Compound, System, Method, Remark, "Free energy of reaction (each gas at 1 bar, 25 °C) [eV]", "Free energy of reaction (each gas at 1 bar, 400 °C) [eV]", "Free energy of reaction (each gas at 1 bar, 900 °C) [eV]"
silicon-rich hydrogenated amorphous silicon nitride (SiN:H) with 13% H (modelled as Si52N56H16), "reaction Si-Si + NH3 → Si-NH2 + H-Si of one molecule with one Si-Si bond, at one 2.37 Å bond picked for a low product, with the attacked Si bonded to 3 N and 1 Si, and the leaving Si to 3 N and 1 Si at angles of 98°, 98° and 117° to the bond", r2SCAN+rVV10, this method missed its lab check on reaction energies; the glass is a bond-switching model, -1.96, -1.33, -0.54
non-crystalline MgAl2O4, "reaction Al-O + HF → Al-F + H-O of one molecule with one Al-O bond, at one 1.75 Å bond picked for a low product, with the attacked Al bonded to 4 O, and the leaving O to 2 Al and 1 Mg at angles of 96° and 132° to the bond", r2SCAN+rVV10, this method missed its lab check on reaction energies; a learned potential made the glass; other bonds change too; the search is unsure in glasses with a metal; the molecule falls apart with no barrier; the attacked bond doesn't fully break; includes a lasting rearrangement of the glass, -1.66, -1.07, -0.30
amorphous In2O3, "reaction In-O + HBr → In-Br + H-O of one molecule with one In-O bond, at one 2.07 Å bond picked for a low transition state and for a low product, with the attacked In bonded to 5 O, and the leaving O to 3 In at angles of 93° and 115° to the bond", r2SCAN+rVV10, this method missed its lab check on reaction energies; a learned potential made the glass; other bonds change too; the search is unsure in glasses with a metal; the molecule splits at another bond first; the attacked bond doesn't fully break, 0.20, 0.83, 1.66
amorphous Y2O3, "reaction Y-O + HCl → Y-Cl + H-O of one molecule with one Y-O bond, at one 2.22 Å bond picked as typical, with the attacked Y bonded to 6 O, and the leaving O to 4 Y at angles of 104°, 106° and 135° to the bond", r2SCAN+rVV10, this method missed its lab check on reaction energies; a learned potential made the glass; other bonds change too; the search is unsure in glasses with a metal; the molecule falls apart with no barrier; the attacked bond doesn't fully break; counted from a lower form of the glass, 0.06, 0.66, 1.43
amorphous SiOₓ with x = 1.75 (modelled as Si40O70), "reaction Si-O + HBr → Si-Br + H-O of one molecule with one Si-O bond, at one 1.65 Å bond picked for a low transition state, with the attacked Si bonded to 3 O and 1 Si, and the leaving O to 2 Si at an angle of 135° to the bond", r2SCAN+rVV10, this method missed its lab check on reaction energies; the glass is a bond-switching model, 0.42, 0.99, 1.73
non-crystalline Al3O3N, "reaction Al-O + HCl → Al-Cl + H-O of one molecule with one Al-O bond, at one 1.72 Å bond picked as typical, with the attacked Al bonded to 3 O and 1 N, and the leaving O to 3 Al at angles of 109° and 144° to the bond", r2SCAN+rVV10, this method missed its lab check on reaction energies; a learned potential made the glass; other bonds change too; the search is unsure in glasses with a metal; the molecule falls apart with no barrier; the attacked bond doesn't fully break, 3.34, 3.96, 4.77
non-crystalline ZnSnO3, "reaction Zn-O + HF → Zn-F + H-O of one molecule with one Zn-O bond, at one 2.09 Å bond picked as typical, with the attacked Zn bonded to 5 O, and the leaving O to 2 Sn and 1 Zn at angles of 97° and 122° to the bond", r2SCAN+rVV10, this method missed its lab check on reaction energies; a learned potential made the glass; other bonds change too; the search is unsure in glasses with a metal; the molecule falls apart with no barrier; the attacked bond doesn't fully break; includes a lasting rearrangement of the glass, 0.79, 1.38, 2.15